DFT results

With WC, we obtain for PbAgP [R3m, No. 160] a theoretical E_g^dir of 0.469 eV.
Calculations on GaAuSSe [I2_12_12_1, No. 24] (lattice parameters set to AgGaSSe values) with HSE yield a theoretical E_g^dir of 0.685 eV.